{"compound": "the aqueous oxidation of the Ge-Si bond of GeH2F-SiH3 (a cluster model of SiGe) by H2O2", "system": "3 further explicit waters, etchant at 1 mol/L, multistep oxidation", "method": "LC-ωPBE-D3(BJ)/SMD//B3LYP-D4", "remark": "this method missed its lab check; the change with temperature is unreliable; ωB97M-V's barriers for Ge and SiGe are far above those from measured etch rates", "log10 of the pseudo-first-order Eyring rate constant per bond in s⁻¹ at 80 °C and 1 mol/L etchant": -6.8}
{"compound": "otherwise pristine GaAs(001)-(2×4)β2", "system": "reaction PH2* + H* → PH* + H2(g) (elimination from an adsorbed fragment; the group's H leaves with the other site's H) at a threefold atom at the trench's edge and the dimer atom that it bears (Ga-PH2 and As-H), 2.55 nm² cell", "method": "r2SCAN+rVV10", "remark": "not checked against measurements", "forward reaction barrier, Ea,fwd [eV]": 2.17}
{"compound": "hexagonal hafnium metal (Hf)", "space_group": "P63/mmc, #194", "system": "migration of the chromium interstitial", "method": "PBEsol on r2SCAN geometries", "magnetic moment of Cr in the lowest-energy state [μB]": 0}
{"compound": "HfO2", "space_group": "Pca21", "system": "Ti on Hf's site next to Zr on Hf's site, charge -1, spin 1/2, about C1 symmetry, nucleus: Ti with 7 O at 2.03 to 2.39 Å, part of the defect and with the most spin", "method": "PBEsol on HSE06 geometries", "remark": "the electron may be partly the host's own", "atomic spin population (Voronoi partitioning) [electrons]": 0.838}
{"compound": "perovskite CaTiO3 with 1 Ca replaced by Zn in a supercell of 8 formula units", "system": "stress-free, space group Pm, pseudocubic axes a ≤ b ≤ c, single domain at 0 K and fixed strain", "method": "DFT-LDA", "remark": "the same calculation in r2SCAN+rVV10 missed its lab check; the perovskite cell's tilts and polarity may come from its cation order; the cell is polar, so this may be a frozen ferroelectric's response; r2SCAN+rVV10 overestimates undoped CaTiO3's permittivity", "average static dielectric constant": 77.0, "static relative permittivity along the a axis": 103, "static permittivity in the b direction": 86.6, "static relative permittivity along the c axis": 41.3}
{"compound": "rock-salt PbSe", "space_group": "Fm-3m", "system": "Sb on Se's site, with the pure elements as reservoirs", "method": "rev-vdW-DF2 with HSE06 band edges", "remark": "not checked against measurements", "defect formation enthalpy with the Fermi energy at midgap [eV]": 1.65, "energetically most favorable charge state, Fermi level halfway between VBM and CBM [e]": -1}
{"compound": "ZrSiO4", "space_group": "I41/amd", "system": "Ir on Si's site", "method": "r2SCAN with HSE06 band edges", "ZPL energy for hole capture by the -1 charge state [eV]": 3.87, "relaxation energy for hole capture in charge state -1 [eV]": 0.75, "average vibrational quantum for hole capture by a center of charge -1 [meV]": 82, "S (Huang–Rhys, lower bound) for h⁺ capture at q = -1": 9.1, "classical NMP hole-capture barrier (initial charge state -1) [eV]": 3.25, "PL FWHM (300 K, hole capture, initial charge -1) [eV]": 0.61}
{"compound": "nitrogen dangling bond with three Ga neighbours plus an added H atom, near the interface of Si3N4 grown on the polar faces of GaN", "system": "1.0 Å into the GaN from interface 2, the N face, (000-1), of GaN against Si3N4", "method": "r²SCAN", "remark": "one site in one model; a nearby site is lower; a lower state of another sort isn't counted; a lower structure may be missing; a form with H as a separate proton is probably lower; not checked against measurements", "binding energy Eb referenced to an isolated H atom, positive for a bound state, with the defect charge unchanged at 0 [eV]": 4.14, "binding energy of H in the p-type limit (EF at the GaN VBM, free-atom reference, positive if bound) [eV]": 4.14}
{"compound": "amorphous InGaZnO4 with a surface OH density of 6.9 nm⁻²", "system": "band of the rock of CH2 bonded to C and N (mixed with the rock of CH3 bonded to C; the lower in wavenumber of 2 such; 2 modes per cell) at the reacting site before the step O-H* + O-SiH2(NEt2)* → (O)2SiH2* + HNEt2 (earlier: SiH2(NEt2)2 binds at O-H and loses NEt2 as HNEt2), 1.2 nm² cell", "method": "r2SCAN+rVV10", "remark": "such values missed their lab check in r2SCAN+rVV10; one small patch, and a learned potential made the glass", "intensity-weighted mean harmonic frequency [1/cm]": 801, "harmonic wavenumber with deuterium substituted for hydrogen [1/cm]": 595}
{"compound": "B4 zinc monoxide", "system": "aluminum–vacancy complex (Al(Zn)–v(Zn)), charge -1, C1 symmetry", "method": "PBEsol at r2SCAN's lattice", "remark": "the defect has a further local mode, which wasn't calculated", "mean Al–O distance (defect Al to 3 O neighbours) [angstrom]": 1.786}
{"compound": "ligand substitution [Pb(H3SiO4)(H2O)3]⁺ + H3SiO4⁻ → [Pb(H3SiO4)2(H2O)2] + H2O in aqueous solution", "system": "ligand, in any protonation state: silicate", "method": "ωB97M-V/C-PCM//B3LYP-D4 with no outer waters", "remark": "the same calculation in ωB97M-V/SMD missed its lab check", "log10 of the stability constant at 25 °C": 14.7}
{"compound": "MoO2I2 on the (321) surface of molybdenum precovered with 7.2 CH3 species per nm²", "system": "1.11 nm² cell", "method": "rev-vdW-DF2", "remark": "this method missed its lab check on clean surfaces; the layer rearranges into a higher form than its reference, and a lower one may exist; it may split as it lands; the search may have missed a lower arrangement of the layer", "adsorption energy relative to that on the clean surface (positive = destabilized) [eV]": 3.27}
{"compound": "monoclinic gallium sesquioxide", "system": "carbon–iron complex (C(O)–Fe(Ga)), charge +3, spin 2, on the Ga site with 6 O at a mean 2.00 Å and the O site with 3 Ga at a mean 1.87 Å, about Cs symmetry, nucleus: Ga with 5 O at 1.88 to 2.03 Å, 3.52 Å from the atom with the most spin, mean of 2 alike", "method": "DD-PBE0 on HSE06 geometries", "e²qQ/h for ⁶⁹Ga [MHz]": 21.8, "atomic spin population (Voronoi partitioning) [electrons]": 0.003}
{"compound": "trigonal tantalum heminitride (Ta2N)", "space_group": "P-31m, #162", "system": "beryllium replacing nitrogen (Be(N)), the lowest of the inequivalent sites, rich limits set by the pure elements or spontaneous vacancies, ignoring other compounds", "method": "PBEsol on r2SCAN geometries", "remark": "not checked against measurements", "Be impurity formation energy in the Ta-rich limit, referenced to bulk Be [eV]": 0.95, "Be impurity formation energy in the N-rich limit, referenced to bulk Be [eV]": 4.12}
{"compound": "Ta(NMe2)5 adsorbed on α-cristobalite SiO2(101) with 4.9 F per nm²", "system": "coverage 0.61 per nm², intact", "method": "HSE06-D3//r2SCAN+rVV10", "remark": "not checked against measurements", "electronic adsorption energy ΔE_ads, exothermic negative [eV]": -0.72}
{"compound": "NiSi2", "space_group": "Fm-3m", "system": "Pd on Si's site, rich limits set by the pure elements or spontaneous vacancies, ignoring other compounds", "method": "optB86b-vdW on r2SCAN geometries", "remark": "not checked against measurements; may not be converged with the cell's size", "Pd impurity formation energy in the Ni-rich limit, referenced to bulk Pd [eV]": -1.37, "Pd impurity formation energy in the Si-rich limit, referenced to bulk Pd [eV]": -0.88}
{"compound": "an O vacancy near the interface of amorphous Al2O3 on β-Ga2O3(-201)", "system": "3.1 Å into the amorphous Al2O3 from interface 1, at a site bonded to 3 Al", "method": "TASK", "remark": "one site in one model; a lower structure may be missing; the same calculation in HSE06 missed its lab check", "defect transition energy (+2/0) measured upward from the top of the β-Ga2O3 valence band [eV]": 4.21}
{"compound": "amorphous In-Ga-Zn oxide (In:Ga:Zn = 1:1:2)", "system": "Ga atom (neighbours O at 1.85, 1.86, 1.87 and 1.92 Å; nearest metal Zn at 2.81 Å; 4.06 Å from the defect) at an O vacancy with one H 4.3 Å away (charge 0; as H on metal; the missing O was bonded to 2 In and 2 Zn; the metals nearest to the vacant site are Zn at 1.9 Å, In at 2.1 Å, Zn at 2.2 Å, Zn at 2.6 Å and Zn at 3.2 Å)", "method": "r²SCAN", "remark": "not checked against measurements; a learned potential made the glass; it may ionize in a larger cell; this method's Ga and In couplings were 30 to 70% too small in two measured radicals; the isotropic part lacks core polarization; this form is never the stable one in HSE06", "⁶⁹Ga isotropic HFC constant [MHz]": 124, "smallest-magnitude principal value of the ⁶⁹Ga hyperfine tensor [MHz]": 121, "principal ⁶⁹Ga hyperfine coupling constant of intermediate magnitude [MHz]": 121, "principal ⁶⁹Ga hyperfine coupling constant of largest magnitude [MHz]": 131}
{"compound": "Si–O bond scission in Si(CH3)(OH)2-OSiH3, a molecular model of low-k organosilicate glass, via acidic hydrolysis with H3O⁺ in water", "system": "2 further explicit waters, etchant at 1 mol/L, associative path", "method": "ωB97M-V/C-PCM//B3LYP-D4", "remark": "this method missed its lab check; probably too high, as the hydronium must stay beside the bond", "Gibbs free energy barrier at 25 °C (largest rise from the reactants or any preceding minimum) [kJ mol⁻¹]": 81.1, "log10 of the pseudo-first-order Eyring rate constant per bond in s⁻¹ at 25 °C and 1 mol/L etchant": -1.4}
{"compound": "A-lanthanum sesquioxide", "system": "silicon–strontium complex (Si(La)–Sr(La)), charge -2, C1 symmetry, local vibrational mode: the highest of 2, mainly a stretch of O-Si", "method": "HSE06 at r2SCAN's lattice", "remark": "its lab check passed, but had no case like this; the structure may be metastable in r2SCAN", "harmonic wavenumber ν̃ [1/cm]": 713}
{"compound": "perovskite superlattice with CaTiO3 and CaHfO3 layered parallel to the (110) plane", "system": "1 and 1 cation planes in turn, stress-free, space group P21/c", "method": "r2SCAN+rVV10", "remark": "not checked against measurements", "mean calcium–ligand distance [angstrom]": 2.439, "shortest Ca bond length [angstrom]": 2.300, "effective coordination number (ECoN) of Ca": 6.7, "maximum displacement of calcium atoms from their ideal sites [angstrom]": 0.31, "mean hafnium–ligand distance [angstrom]": 2.066, "shortest Hf bond length [angstrom]": 2.051}
{"compound": "amorphous oxide of In and Ga in the atomic ratio 1:5", "system": "O atom (neighbours Ga at 1.78 Å (which has 4 O), Ga at 1.85 Å (5 O), Ga at 2.03 Å (5 O)), defect-free, quenched sample 3, 1 eV broadening, energy scale calibrated to ZnO's measured peak", "method": "LAK with a full core hole on r2SCAN geometries", "remark": "not checked against measurements; a learned potential made the glass", "O K-edge absorption cross section at the 1st of 4 peaks [Mb]": 1.06, "maximum cross-section σ_max of O K-edge absorption peak 2 of 4 [Mb]": 0.84, "O K-edge XAS peak height (absolute cross section, 3rd of 4 peaks) [Mb]": 0.70, "absolute height of the 4th of 4 oxygen K-edge XAS peaks [Mb]": 0.43}
{"compound": "GaAlSb2", "space_group": "P-4m2", "system": "Sr on Ga's site, an ordered alloy", "method": "HSE", "remark": "spin-orbit coupling matters here, and is left out; may be too deep; not checked against measurements", "(0/−1) acceptor level above the valence band [eV]": 0.19, "(0/−1) acceptor level below the conduction band [eV]": 0.90}
{"compound": "(001) face of bare monoclinic ZrO2", "system": "ordered monolayer of the sulfonic acid C4H10O3S (R-SO3H → RSO3* + H*, R = butyl, H* on a surface anion), 2.48 molecules per nm², 2 per cell", "method": "r2SCAN+rVV10 on rev-vdW-DF2 geometries", "remark": "this kind of calculation missed its lab check; such changes were mostly too negative; the surface may rebuild to a lower form; includes a rearrangement of the surface", "work function shift relative to the uncoated surface, from the vacuum potential step in the absence of band bending [eV]": -0.97}
{"compound": "homogeneous gas reaction in which Ga(C2H5)2(CH3) and Al(CH3)3 swap ligands to yield Ga(C2H5)(CH3)2 and Al(C2H5)(CH3)2", "method": "collision-limit rate theory on CCSD(T)//ωB97X-D3(BJ)", "remark": "not checked against measurements; no saddle was found, and the real rate may be far lower", "log10 k∞ at 100 °C (upper limit, k∞ in cm³ molecule⁻¹ s⁻¹)": -9.7, "log10 k∞ at 200 °C (upper limit, k∞ in cm³ molecule⁻¹ s⁻¹)": -9.6, "log10 k∞ at 300 °C (upper limit, k∞ in cm³ molecule⁻¹ s⁻¹)": -9.5, "log10 k∞ at 400 °C (upper limit, k∞ in cm³ molecule⁻¹ s⁻¹)": -9.5}
{"compound": "Zr at the Σ3 (111)[1-10] symmetric tilt grain boundary in fcc Al", "system": "substituting for Al on the boundary plane, one solute atom per 0.83 nm²", "method": "r²SCAN", "remark": "this method missed its lab check; may depend on the cell's size", "impurity segregation energy with respect to the substitutional position in bulk Al (negative = attractive) [eV]": -0.10}
{"compound": "Ge dangling bond backed by Si_2Ge, with added H, in the interface region of SiO2 on a strain-relaxed Si0.5Ge0.5(001) substrate", "system": "0.6 Å into the Si0.5Ge0.5 from interface 2", "method": "r²SCAN", "remark": "one site in one model; a lower structure may be missing; the same calculation in HSE06 missed its lab check", "energy of reaction for passivation, with the atomic chemical potential fixed by H2 molecules and EF at the centre of the Si0.5Ge0.5 band gap (negative if energy is released) [eV]": -0.82}
{"compound": "gas-phase electron-impact dissociative ionization e + OsOF4 → OsOF3⁺ + F + 2e", "method": "CCSD(T)//ωB97X-D3(BJ)", "remark": "not checked against measurements; some of this molecule's thresholds have a large triples correction", "reaction threshold energy from thermochemistry at 0 K [eV]": 14.31}
{"compound": "hexagonal pentatitanium trisilicide (Ti5Si3)", "space_group": "P63/mcm, #193", "system": "yttrium replacing titanium (Y(Ti)), the lowest of the inequivalent sites", "method": "r²SCAN", "magnetic moment on the Y atom [μB]": 0, "V_rel [Å^3]": 12.1, "d_min(Y-Si) [angstrom]": 2.68, "d_min(Y-Ti) [angstrom]": 3.15}
{"compound": "InF3(01-12) surface", "system": "ligand transfer F* + HCOOH → HCOO* + HF, which hands HCOO to a top In atom (originally bonded to 6 F), 1.17 nm² cell", "method": "r2SCAN+rVV10", "remark": "this method missed its lab check on barriers; a lower path may exist; the barrier may be largely the molecule's release from another site; the product has a lower form", "Ea,overall (largest rise from any state to a later one, incl. desorption) [eV]": 1.25}
{"compound": "amorphous oxide of In and Zn in the atomic ratio 1:5", "system": "In atom (bonded to 5 O; to 6 O without the defect; 2.50 Å from the defect) at an O vacancy holding one H (charge +1; as H on metal; the missing O was bonded to 2 In and 1 Zn; nearest metals Zn at 2.0 Å, In at 2.1 Å, In at 2.5 Å, Zn at 2.8 Å and Zn at 3.2 Å)", "method": "r²SCAN", "remark": "such values missed their lab check, which had only other elements; a learned potential made the glass", "¹¹⁵In quadrupolar coupling constant C_Q [MHz]": 213, "asymmetry parameter of the nuclear quadrupole interaction": 0.55}
{"compound": "cubic AlMo3", "space_group": "Pm-3n, #223", "system": "Cr3Si-type structure, in shear on (011) along [100], other stresses relaxed", "method": "r²SCAN", "strain along the plane normal under 21% shear [%]": 0.8, "strain along the plane normal under 24.5% shear [%]": 1.1, "strain along the plane normal under 28% shear [%]": 1.4, "strain along the plane normal under 31.5% shear [%]": 1.9, "strain along the plane normal under 35% shear [%]": 2.4}